First-principles data

compound; system; method; remark; log10 of the rate constant of molecular desorption in s⁻¹ (150 °C)
model SiOCH: methylated a-SiO2, 2.8 Si-CH3 nm⁻², 1.4 OH nm⁻²; "dicarbonyl(cyclopentadienyl)(ethyl)ruthenium adsorbed on a full inhibitor layer of acetic acid (bound by AcOH + OH* → C2H3O2* + H2O; 0.7 per nm²), surface cell area 1.45 nm²"; transition-state theory on rev-vdW-DF2//r2SCAN+rVV10; "not checked against measurements; one patch of a glass that a learned potential made; the slab may have a lower form; with estimated vibrations"; 12.9